Computed values

[r2SCAN+rVV10] Sr3OI3Cl in P-1: heat of formation = -2.39 eV/atom
[DFT-r2SCAN] HoB2C2 in P4/mbm: heat of formation = -0.53 eV/atom
[DFT-r2SCAN] LuAlF6 in P21/c: heat of formation = -4.10 eV/atom
[r2SCANh] K4Ti3S14 in C2/c: heat of formation = -1.19 eV/atom
[r2SCAN+rVV10] monoclinic strontium chlorite in C2/m: heat of formation = -0.98 eV/atom
[r2SCAN+U] orthorhombic LiNbWO4 in Pmm2: heat of formation = -2.35 eV/atom
[r2SCAN+rVV10] monoclinic sodium tungstate in C2/c: heat of formation = -2.33 eV/atom [experiment: Na2WO4 (cubic, Fd-3m): formation enthalpy = -1541.8 kJ/mol (298 K)]
[r2SCAN+rVV10] monoclinic Cs2InCl4 in C2/m: heat of formation = -1.92 eV/atom